Simulation summary

eta6-Cu₅Sn₄ was studied in r2SCAN, where its orbital-resolved DOS at EF for Cu 3d (eV⁻¹ per Cu atom) equals 0.098, its orbital-resolved DOS at EF for Sn 5s (eV⁻¹ per Sn atom) equals 0.11 and its orbital-resolved DOS at EF for Sn 5p (eV⁻¹ per Sn atom) equals 0.39.
Mg6PdGa3 (P21/m) was studied in r2SCAN, where its orbital-resolved DOS at EF for Pd 4d (eV⁻¹ per Pd atom) equals 0.10, its orbital-resolved DOS at EF for Ga 4s (eV⁻¹ per Ga atom) equals 0.095 and its orbital-resolved DOS at EF for Ga 4p (eV⁻¹ per Ga atom) equals 0.41.
Within r2SCAN, SrPdPt2Ge2 (P-3m1) is found to have an orbital-resolved DOS at EF for Sr 4d (eV⁻¹ per Sr atom) of 0.33, an orbital-resolved DOS at EF for Pd 4d (eV⁻¹ per Pd atom) of 0.31, an orbital-resolved DOS at EF for Pt 5d (eV⁻¹ per Pt atom) of 0.30, an orbital-resolved DOS at EF for Ge 4s (eV⁻¹ per Ge atom) of 0.047 and an orbital-resolved DOS at EF for Ge 4p (eV⁻¹ per Ge atom) of 0.42.
SrPdH₃ (Pm3̄m) was studied in r2SCAN, where its orbital-resolved DOS at EF for Sr 4d (eV⁻¹ per Sr atom) equals 0.20, its orbital-resolved DOS at EF for Pd 4d (eV⁻¹ per Pd atom) equals 0.24 and its orbital-resolved DOS at EF for H 1s (eV⁻¹ per H atom) equals 0.053.
Sc₂AuAl₃ (R3̄m) was studied in r2SCAN, where its orbital-resolved DOS at EF for Sc 3d (eV⁻¹ per Sc atom) equals 1.11, its orbital-resolved DOS at EF for Au 5d (eV⁻¹ per Au atom) equals 0.12 and its orbital-resolved DOS at EF for Al 3p (eV⁻¹ per Al atom) equals 0.26.
Within r2SCAN+rVV10, La₆InSb₂Te₃ (C2/m) is found to have an orbital-resolved DOS at EF for Te 5s (eV⁻¹ per Te atom) of 0.003 and an orbital-resolved DOS at EF for Te 5p (eV⁻¹ per Te atom) of 0.058.
Ni₂PdSe₆ (C2/m) was studied in r2SCAN+rVV10, where its orbital-resolved DOS at EF for Ni 3d (eV⁻¹ per Ni atom) equals 0.54, its orbital-resolved DOS at EF for Pd 4d (eV⁻¹ per Pd atom) equals 0.24 and its orbital-resolved DOS at EF for Se 4p (eV⁻¹ per Se atom) equals 0.37.
Within r2SCAN, Ba₃In₂Si₂ (Immm) is found to have an orbital-resolved DOS at EF for Ba 5d (eV⁻¹ per Ba atom) of 0.52, an orbital-resolved DOS at EF for In 5s (eV⁻¹ per In atom) of 0.036, an orbital-resolved DOS at EF for In 5p (eV⁻¹ per In atom) of 0.27 and an orbital-resolved DOS at EF for Si 3p (eV⁻¹ per Si atom) of 0.19.
Y₄RhZn₃ (P4/mmm) was studied in r2SCAN, where its orbital-resolved DOS at EF for Y 4d (eV⁻¹ per Y atom) equals 0.97, its orbital-resolved DOS at EF for Rh 4d (eV⁻¹ per Rh atom) equals 0.43 and its orbital-resolved DOS at EF for Zn 3d (eV⁻¹ per Zn atom) equals 0.019.
Sc₅RhAg₄ (P4/mmm) was studied in r2SCAN, where its orbital-resolved DOS at EF for Sc 3d (eV⁻¹ per Sc atom) equals 0.82, its orbital-resolved DOS at EF for Rh 4d (eV⁻¹ per Rh atom) equals 0.55 and its orbital-resolved DOS at EF for Ag 4d (eV⁻¹ per Ag atom) equals 0.065.
Within r2SCAN, SrFe2As2 (I4/mmm) is found to have an orbital-resolved DOS at EF for Sr 4d (eV⁻¹ per Sr atom) of 0.054, an orbital-resolved DOS at EF for Fe 3d (eV⁻¹ per Fe atom) of 0.11, an orbital-resolved DOS at EF for As 4s (eV⁻¹ per As atom) of 0.005 and an orbital-resolved DOS at EF for As 4p (eV⁻¹ per As atom) of 0.042.
La4PS3 (Pm-3m) was studied in r2SCAN+rVV10, where its orbital-resolved DOS at EF for La 5d (eV⁻¹ per La atom) equals 0.65, its orbital-resolved DOS at EF for La 4f (eV⁻¹ per La atom) equals 0.15, its orbital-resolved DOS at EF for P 3p (eV⁻¹ per P atom) equals 0.10 and its orbital-resolved DOS at EF for S 3p (eV⁻¹ per S atom) equals 0.054.
Within r2SCAN, NiIr (C2/m) is found to have an orbital-resolved DOS at EF for Ni 3d (eV⁻¹ per Ni atom) of 1.04 and an orbital-resolved DOS at EF for Ir 5d (eV⁻¹ per Ir atom) of 0.85.
Mg₄Cu₅Zn (P4/mmm) was studied in r2SCAN, where its orbital-resolved DOS at EF for Cu 3d (eV⁻¹ per Cu atom) equals 0.056 and its orbital-resolved DOS at EF for Zn 3d (eV⁻¹ per Zn atom) equals 0.006.
Within r2SCAN, Ca₃CuAl₃Sn₂ (P6̄2m) is found to have an orbital-resolved DOS at EF for Ca 3d (eV⁻¹ per Ca atom) of 0.18, an orbital-resolved DOS at EF for Cu 3d (eV⁻¹ per Cu atom) of 0.10, an orbital-resolved DOS at EF for Al 3p (eV⁻¹ per Al atom) of 0.22, an orbital-resolved DOS at EF for Sn 5s (eV⁻¹ per Sn atom) of 0.035 and an orbital-resolved DOS at EF for Sn 5p (eV⁻¹ per Sn atom) of 0.25.
Within r2SCAN, SrYZn4 (P6/mmm) is found to have an orbital-resolved DOS at EF for Sr 4d (eV⁻¹ per Sr atom) of 0.68, an orbital-resolved DOS at EF for Y 4d (eV⁻¹ per Y atom) of 0.98 and an orbital-resolved DOS at EF for Zn 3d (eV⁻¹ per Zn atom) of 0.006.
Within r2SCAN+U+rVV10, Cs₂CrI₄ (I4/mmm) is found to have an orbital-resolved DOS at EF for Cr 3d (eV⁻¹ per Cr atom) of 0.43 and an orbital-resolved DOS at EF for I 5p (eV⁻¹ per I atom) of 0.067.
Within r2SCAN+rVV10, Th₃PaSe₄ (I4/mmm) is found to have an orbital-resolved DOS at EF for Th 6d (eV⁻¹ per Th atom) of 0.67, an orbital-resolved DOS at EF for Th 5f (eV⁻¹ per Th atom) of 0.41, an orbital-resolved DOS at EF for Pa 6d (eV⁻¹ per Pa atom) of 0.69, an orbital-resolved DOS at EF for Pa 5f (eV⁻¹ per Pa atom) of 2.43 and an orbital-resolved DOS at EF for Se 4p (eV⁻¹ per Se atom) of 0.028.
In₂SnBi₂ (C2/m) was studied in r2SCAN+rVV10, where its orbital-resolved DOS at EF for In 5s (eV⁻¹ per In atom) equals 0.087, its orbital-resolved DOS at EF for In 5p (eV⁻¹ per In atom) equals 0.26, its orbital-resolved DOS at EF for Sn 5s (eV⁻¹ per Sn atom) equals 0.073, its orbital-resolved DOS at EF for Sn 5p (eV⁻¹ per Sn atom) equals 0.37, its orbital-resolved DOS at EF for Bi 6s (eV⁻¹ per Bi atom) equals 0.031 and its orbital-resolved DOS at EF for Bi 6p (eV⁻¹ per Bi atom) equals 0.41.
BaRhP (P2₁3) was studied in r2SCAN, where its orbital-resolved DOS at EF for Ba 5d (eV⁻¹ per Ba atom) equals 0.18, its orbital-resolved DOS at EF for Rh 4d (eV⁻¹ per Rh atom) equals 0.32 and its orbital-resolved DOS at EF for P 3p (eV⁻¹ per P atom) equals 0.24.
Gd2MgRhO6 (P21/c) was studied in r2SCAN, where its orbital-resolved DOS at EF for Gd 5d (eV⁻¹ per Gd atom) equals 0.022, its orbital-resolved DOS at EF for Gd 4f (eV⁻¹ per Gd atom) equals 0.005, its orbital-resolved DOS at EF for Rh 4d (eV⁻¹ per Rh atom) equals 0.67 and its orbital-resolved DOS at EF for O 2p (eV⁻¹ per O atom) equals 0.081.
CaCuAu₃ (I4mm) was studied in r2SCAN, where its orbital-resolved DOS at EF for Ca 3d (eV⁻¹ per Ca atom) equals 0.41, its orbital-resolved DOS at EF for Cu 3d (eV⁻¹ per Cu atom) equals 0.093 and its orbital-resolved DOS at EF for Au 5d (eV⁻¹ per Au atom) equals 0.094.
Y₅Rh₂O₁₂ (C2/m) was studied in r2SCAN, where its orbital-resolved DOS at EF for Y 4d (eV⁻¹ per Y atom) equals 0.035, its orbital-resolved DOS at EF for Rh 4d (eV⁻¹ per Rh atom) equals 1.28 and its orbital-resolved DOS at EF for O 2p (eV⁻¹ per O atom) equals 0.16.
La₈CoPd₂ (C2/m) was studied in r2SCAN, where its orbital-resolved DOS at EF for La 5d (eV⁻¹ per La atom) equals 0.86, its orbital-resolved DOS at EF for La 4f (eV⁻¹ per La atom) equals 0.088, its orbital-resolved DOS at EF for Co 3d (eV⁻¹ per Co atom) equals 0.22 and its orbital-resolved DOS at EF for Pd 4d (eV⁻¹ per Pd atom) equals 0.088.
Within r2SCAN, Mg₄Pd₅Zn (P4/mmm) is found to have an orbital-resolved DOS at EF for Pd 4d (eV⁻¹ per Pd atom) of 0.14 and an orbital-resolved DOS at EF for Zn 3d (eV⁻¹ per Zn atom) of 0.007.
Sr₃Pt₄Sn₄ (I4̄3m) was studied in r2SCAN, where its orbital-resolved DOS at EF for Sr 4d (eV⁻¹ per Sr atom) equals 0.71, its orbital-resolved DOS at EF for Pt 5d (eV⁻¹ per Pt atom) equals 0.29, its orbital-resolved DOS at EF for Sn 5s (eV⁻¹ per Sn atom) equals 0.044 and its orbital-resolved DOS at EF for Sn 5p (eV⁻¹ per Sn atom) equals 0.68.
SrY₂Au₂ (P4/mbm) was studied in r2SCAN, where its orbital-resolved DOS at EF for Sr 4d (eV⁻¹ per Sr atom) equals 0.85, its orbital-resolved DOS at EF for Y 4d (eV⁻¹ per Y atom) equals 1.32 and its orbital-resolved DOS at EF for Au 5d (eV⁻¹ per Au atom) equals 0.068.
Within r2SCAN, NiCu (P4/nmm) is found to have an orbital-resolved DOS at EF for Ni 3d (eV⁻¹ per Ni atom) of 1.02 and an orbital-resolved DOS at EF for Cu 3d (eV⁻¹ per Cu atom) of 0.12.
Within r2SCAN, Mg2Ir3Sn (R-3m) is found to have an orbital-resolved DOS at EF for Ir 5d (eV⁻¹ per Ir atom) of 0.85, an orbital-resolved DOS at EF for Sn 5s (eV⁻¹ per Sn atom) of 0.071 and an orbital-resolved DOS at EF for Sn 5p (eV⁻¹ per Sn atom) of 0.25.
SnTaTe2 (P-6m2) was studied in r2SCAN+rVV10, where its orbital-resolved DOS at EF for Sn 5s (eV⁻¹ per Sn atom) equals 0.090, its orbital-resolved DOS at EF for Sn 5p (eV⁻¹ per Sn atom) equals 0.44, its orbital-resolved DOS at EF for Ta 5d (eV⁻¹ per Ta atom) equals 1.17, its orbital-resolved DOS at EF for Te 5s (eV⁻¹ per Te atom) equals 0.009 and its orbital-resolved DOS at EF for Te 5p (eV⁻¹ per Te atom) equals 0.17.
Within r2SCAN, CuSbF₆ (P3̄1c) is found to have an orbital-resolved DOS at EF for Cu 3d (eV⁻¹ per Cu atom) of 0.89, an orbital-resolved DOS at EF for Sb 5s (eV⁻¹ per Sb atom) of 0.006, an orbital-resolved DOS at EF for Sb 5p (eV⁻¹ per Sb atom) of 0.004 and an orbital-resolved DOS at EF for F 2p (eV⁻¹ per F atom) of 0.011.
Sr₂AgSn (P4/mmm) was studied in r2SCAN, where its orbital-resolved DOS at EF for Sr 4d (eV⁻¹ per Sr atom) equals 0.35, its orbital-resolved DOS at EF for Ag 4d (eV⁻¹ per Ag atom) equals 0.023, its orbital-resolved DOS at EF for Sn 5s (eV⁻¹ per Sn atom) equals 0.030 and its orbital-resolved DOS at EF for Sn 5p (eV⁻¹ per Sn atom) equals 0.68.